According to DFT (PBEsol), Hf4ZrSnN8 (space group Amm2) (remark: doubtful: the cell and its end members may not have kept one structure) has an energy of mixing from Hf2ZrN4 and Hf2SnN4 in the Cmcm structure of -7.051 meV/atom.